{"compound": "P63/mmc Ti(10-10) on C2221 Y3TaO7(110)", "method": "r2SCAN+rVV10", "shortest interfacial contact distance [Å]": 1.93, "interface dipole barrier [eV]": 0.633}
{"compound": "Pm-3m LaMg(100) on Im-3m Cs(110), fit 3", "method": "r2SCAN+rVV10", "work of separation (WoS) [J m⁻²]": 0.490, "shortest interfacial contact distance [Å]": 3.68, "work function difference (film minus the substrate) [eV]": 1.37}
{"compound": "Cu3VS4 (100) on KI (100)", "method": "r2SCAN+rVV10 with HSE06 band edges", "valence band lineup (film measured from the substrate) [eV]": 1.02, "conduction band lineup (film measured from the substrate) [eV]": -1.69}
{"compound": "CH/PtS2 van der Waals heterostructure", "method": "HSE06 with r2SCAN's spin-orbit shift", "computed band gap Eg of the bottom layer [eV]": 2.62, "computed band gap Eg of the top layer [eV]": 4.32}
{"compound": "I41/amd LuVO4(100) on P-3m1 CaMg2N2(0001)", "method": "r2SCAN+rVV10", "work of separation (WoS) [J m⁻²]": 0.825, "shortest interfacial contact distance [Å]": 1.96, "interface dipole barrier [eV]": 1.32}
{"compound": "ZrNI/GeBi2Te4 van der Waals heterostructure", "method": "r2SCAN+rVV10 with HSE06 band edges", "conduction band lineup (top layer measured from the bottom layer) [eV]": 0.438}
{"compound": "Rh (001)–brookite-type TiO2 (001) interface", "method": "r2SCAN+rVV10", "vertical distance across the interface [Å]": 1.81}
{"compound": "In2Si2O7 (110) on SrTiO3 (100)", "method": "r2SCAN+rVV10 with HSE06 band edges", "valence band lineup (film measured from the substrate) [eV]": -1.42, "conduction band lineup (film measured from the substrate) [eV]": 0.0257}
{"compound": "Pbcm CaNb2O4(011) on Pnma BaBr2(101)", "method": "r2SCAN+rVV10", "work of separation (WoS) [J m⁻²]": 0.928, "shortest interfacial contact distance [Å]": 2.59, "interface dipole barrier [eV]": -1.04}
{"compound": "SrCu2O2 (1 0 3)", "space_group": "No. 141", "method": "r2SCAN", "surface energy γ [J m⁻²]": 0.91}
{"compound": "film of BaS (100) on RbLaSe2 (10-14)", "method": "r2SCAN+rVV10", "work of separation (WoS) [J m⁻²]": 0.878, "shortest interfacial contact distance [Å]": 2.99, "interface dipole barrier [eV]": -0.516}
{"compound": "Pnma Tl2BeF4(001) on I-42d CuGaSe2(110)", "method": "r2SCAN+rVV10 with HSE06 band edges", "valence band lineup (film measured from the substrate) [eV]": -2.19, "conduction band lineup (film measured from the substrate) [eV]": 1.51}